1. sinoite (disilicon dinitride oxide), Mn substitutional on Si, charge +1, spin 1, about C1 symmetry, nucleus: Mn with 1 O at 1.68 Å and 3 N at 1.75 to 1.76 Å, part of the defect and with the most spin: HSE06 (remark: not checked against measurements) manganese-55 quadrupolar coupling constant 16.5 MHz, quadrupolar asymmetry parameter η$_Q$ 0.40
2. gallium mononitride (GaN), complex formed by a Mn substitutional on Ga and a Zn substitutional on Ga, charge +1, spin 1, about Cs symmetry, nucleus: Mn with 4 N at 1.75 to 1.83 Å, part of the defect and with the most spin: r2SCAN on HSE06 geometries (remark: not checked against measurements) manganese-55 quadrupolar coupling constant 8.56 MHz
3. anatase titanium(IV) oxide in #141, Mn substitutional on Ti, charge -1, spin 2, about D2d symmetry, nucleus: Mn with 6 O at 1.90 to 2.02 Å, part of the defect and with the most spin: PBEsol on HSE06 geometries (remark: not checked against measurements) manganese-55 quadrupolar coupling constant 25.2 MHz
4. aluminium nitride (AlN), Mn substitutional on Al, charge +2, spin 1, about C3v symmetry, nucleus: Mn with 4 N at 1.80 to 1.81 Å, part of the defect and with the most spin: DD-PBE0 on HSE06 geometries (remark: not checked against measurements) manganese-55 quadrupolar coupling constant 2.40 MHz